{"compound": "cubic FeW3", "space_group": "Fm-3m", "system": "(110) surface, film thickness 4.4 Å", "method": "PBEsol", "average nearest-neighbor distance [Å]": 2.491, "height difference between the highest and lowest nuclei in the film [Å]": 2.245, "shortest interatomic distance d_min [Å]": 2.472}
{"compound": "AuSn2Sb", "space_group": "R-3m", "system": "(10-10) surface, 6.1 Å film", "method": "PBEsol", "average nearest-neighbor distance [Å]": 2.784, "height difference between the highest and lowest nuclei in the film [Å]": 5.626, "shortest interatomic distance d_min [Å]": 2.613}
{"compound": "SrAl", "system": "(10-10)-oriented slab, thickness ~12 Å, Zn replacing the outermost Al atoms", "method": "PBEsol", "average nearest-neighbor distance [Å]": 2.916, "z_max − z_min of the atomic positions [Å]": 9.868, "dNN between a substituted site and the rest of the film [Å]": 2.398}
{"compound": "tetragonal Cd4MnS4Se", "space_group": "I-4", "system": "(100) surface, film thickness 13.8 Å", "method": "HSE06", "average nearest-neighbor distance [Å]": 2.450, "height difference between the highest and lowest nuclei in the film [Å]": 13.36, "shortest interatomic distance d_min [Å]": 2.325}
{"compound": "Nb2Si", "space_group": "I4/mcm", "system": "(101) surface, 9.8 Å film", "method": "r²SCAN", "average nearest-neighbor distance [Å]": 2.594, "height difference between the highest and lowest nuclei in the film [Å]": 8.142, "shortest interatomic distance d_min [Å]": 2.544}
{"compound": "monoclinic Bi3SbGa2Te9", "space_group": "Cm", "system": "2D sheet, 1-layer", "method": "r2SCAN+rVV10", "average nearest-neighbor distance [Å]": 2.852, "z_max − z_min of the atomic positions [Å]": 8.005, "cell length a [Å]": 4.246, "b [Å]": 21.99}
{"compound": "ordered MgZr0.5Ti0.5", "system": "(110)-oriented slab, thickness ~8 Å, Zn replacing the outermost Mg atoms", "method": "PBEsol", "average nearest-neighbor distance [Å]": 2.754, "z_max − z_min of the atomic positions [Å]": 6.189, "dNN between a substituted site and the rest of the film [Å]": 2.703}
{"compound": "hexagonal molybdenum ditelluride", "space_group": "P-6m2", "system": "2D sheet, 1-layer", "method": "r2SCAN+rVV10", "average nearest-neighbor distance [Å]": 2.719, "z_max − z_min of the atomic positions [Å]": 3.588, "cell length a [Å]": 3.539}
{"compound": "orthorhombic Ni5Sn", "space_group": "Cmmm", "system": "(100) surface, film thickness 5.5 Å", "method": "PBEsol", "average nearest-neighbor distance [Å]": 2.435, "height difference between the highest and lowest nuclei in the film [Å]": 4.100, "shortest interatomic distance d_min [Å]": 2.355}
{"compound": "tetragonal FePt3", "space_group": "I4/mmm", "system": "(100) surface, film thickness 7.7 Å", "method": "r²SCAN", "average nearest-neighbor distance [Å]": 2.644, "height difference between the highest and lowest nuclei in the film [Å]": 5.864, "shortest interatomic distance d_min [Å]": 2.620}
{"compound": "tetragonal NbFeNi2", "space_group": "I4/mmm", "system": "(100) surface, film thickness 3.6 Å", "method": "PBEsol", "average nearest-neighbor distance [Å]": 2.373, "height difference between the highest and lowest nuclei in the film [Å]": 1.988, "shortest interatomic distance d_min [Å]": 2.366}
{"compound": "rhombohedral K2MnGeF6", "space_group": "R-3", "system": "(10-10) surface, film thickness 7.0 Å", "method": "PBEsol", "average nearest-neighbor distance [Å]": 2.038, "height difference between the highest and lowest nuclei in the film [Å]": 6.603, "shortest interatomic distance d_min [Å]": 1.853}
{"compound": "In2AlN2P", "space_group": "Imm2", "system": "(010) surface, 10.0 Å film", "method": "PBEsol", "average nearest-neighbor distance [Å]": 2.165, "height difference between the highest and lowest nuclei in the film [Å]": 8.411, "shortest interatomic distance d_min [Å]": 1.911}
{"compound": "ZnGa4Al5", "space_group": "P2/m", "system": "(110) surface, 8.1 Å film", "method": "PBEsol", "average nearest-neighbor distance [Å]": 2.800, "height difference between the highest and lowest nuclei in the film [Å]": 6.507, "shortest interatomic distance d_min [Å]": 2.697}
{"compound": "monoclinic iron platinum", "space_group": "C2/m", "system": "(100) surface, film thickness 4.3 Å", "method": "PBEsol", "average nearest-neighbor distance [Å]": 2.536, "height difference between the highest and lowest nuclei in the film [Å]": 2.181, "shortest interatomic distance d_min [Å]": 2.534}
{"compound": "cubic tellurium", "space_group": "Pm-3m", "system": "(001) surface, film thickness 16.2 Å", "method": "r²SCAN", "average nearest-neighbor distance [Å]": 3.143, "height difference between the highest and lowest nuclei in the film [Å]": 12.59, "shortest interatomic distance d_min [Å]": 3.140}